Calculated properties

BiIrS (Pca21) by DFT-HSE06 -> calculated band gap Eg 1.26 eV
As32 Sb6 Si16 Te9 (P3̄, #147) by DFT-HSE06 -> calculated band gap Eg 0.54 eV